Q: What does DFT (r2SCAN) give for NbSn₂Ta₄ (space group R3̄m, rhombohedral)?
A: The density of states at the Fermi level with spin-orbit coupling is 0.62 per eV per atom.